[r2SCAN molecular dynamics] clean Si(100)-p(2×2) buckled-dimer surface after addition of 3.4 HCl per nm², recoil ejection of Cl from the surface, single trajectory, topmost Cl bonded to 1 surface Si atom and given 5.032 eV of kinetic energy along the outward normal, 1.18 nm² supercell, T = 0 K: peak restoring force on Cl = 2.64 eV/Å, height gained by the chlorine atom at the force maximum = 0.60 Å, polar ejection angle θ as the Cl clears the surface = 20 degrees, surface-parallel component of the Cl kinetic energy at escape = 0.06 eV, slab kinetic energy at the moment of Cl escape = 0.35 eV, maximum atomic displacement in the slab as the Cl atom clears the surface = 0.27 Å